Computed values

stepped Mo(321) with one Mo atom at a depth of 0.7 Å replaced by Zr / rev-vdW-DF2 / vertical position of Zr above the clean surface's outermost atoms: -0.40 Å / Zr displacement from the ideal lattice site: 0.35 Å / shortest Zr–Mo distance: 2.78 Å / Bader charge on Zr: 0.98 e / largest host-lattice atomic displacement u_max: 0.14 Å